Calculated properties

PdInAu (F-43m) by DFT-HSE06 (remark: doubtful: the cell and its end members may not have kept one structure) -> ΔE_mix vs. Fm-3m AuIn2 and Fm-3m AuPd2 -278.0 meV atom⁻¹